{"formula": "BaAgScS3", "sg": "Pnma", "case": "self-trapped hole", "xc": "r²SCAN", "remark": "no self-trapped carrier was found", "trapping energy E_trap [eV]": 0.00}